Compound & System & Theory & Remark & Result \\
\hline
amorphous InGaZnO4 of low density (5.24 g/cm³) & O atom (bonded to 2 In and 1 Zn at 1.97 to 2.06 Å), defect-free, quenched sample 7 & LAK on r2SCAN geometries & such values missed their lab check; a learned potential made the glass & ¹⁷O QCC (C_Q) 2.52 MHz \\
amorphous In-Ga-Zn oxide (In:Ga:Zn = 3:1:2) & O atom (neighbours Ga at 1.81 Å (which has 4 O), Zn at 1.90 Å (5 O), In at 2.23 Å (6 O); 3.4 Å from the defect) at an O vacancy (charge 0; the missing O was bonded to 2 In and 1 Ga; nearest metals In at 1.7 Å, In at 2.3 Å, Ga at 2.4 Å, Ga at 3.1 Å and Zn at 3.5 Å) & LAK on r2SCAN geometries & such values missed their lab check; a learned potential made the glass; it may ionize in a larger cell & ¹⁷O QCC (C_Q) 3.97 MHz; quadrupole asymmetry parameter η 0.33 \\
amorphous InGaZnO_x (In/Ga/Zn molar ratio 4/2/3) & O atom (bonded to 1 In, 1 Ga and 1 Zn; 2.83 Å from the defect) at interstitial H (charge -1; as H on metal; nearest metals In at 1.8 Å, Ga at 2.3 Å, Ga at 2.7 Å, Zn at 2.8 Å and Zn at 3.0 Å) & r²SCAN & such values missed their lab check; a learned potential made the glass; usually not the lowest form at this charge & ¹⁷O QCC (C_Q) 5.11 MHz; quadrupole asymmetry parameter η 0.44 \\
indium zinc oxide (amorphous, 1 In per 3 Zn) & O atom (bonded to 3 In and 1 Zn; to 3 In and 2 Zn without the defect; 2.98 Å from the defect) at interstitial H (charge -1; as H on metal; nearest metals Zn at 1.7 Å, Zn at 1.7 Å, Zn at 2.9 Å, In at 2.9 Å and Zn at 3.1 Å) & LAK on r2SCAN geometries & such values missed their lab check; a learned potential made the glass; usually not the lowest form at this charge & ¹⁷O QCC (C_Q) 1.44 MHz \\